According to hybrid DFT (HSE06), CdPb2Sn2Te5 (space group Imm2) has a volume of 32.3 Å³ per atom.